Calculated properties

DFT-PBEsol gives a (100)-oriented MgRb2HF3 surface (Immm, #71) (film thickness 4.0 Å) an EA of 0.65 eV.